compound  system  functional  remark  result
F on O's site in a stack of monoclinic HfO2(001) between Ti3AlC(001) electrodes  5.4 Å from the electrode's outer plane at interface 1, in the monoclinic HfO2, at a site bonded to 3 Hf, 7.5×10¹³ per cm²  LAK  one site in one model  charge state q(EF = EF,electrode) 1 e
substitutional Si_Hf in a Mo(110)/m-HfO₂(010)/Mo(110) stack with 5.6 excess O atoms per nm²  distance to the outermost electrode plane 10.6 Å, interface 2, in HfO₂ (monoclinic), coordination 7 O, sheet density 9.4×10¹³ cm⁻²  HSE06  one site in one model  charge state q(EF = EF,electrode) 0.00 e; defect-induced gain in Bader electrons of the electrode 0.01; nearest-neighbor distance of the Si atom, to O 1.640 angstrom; silicon Bader charge 3.27 e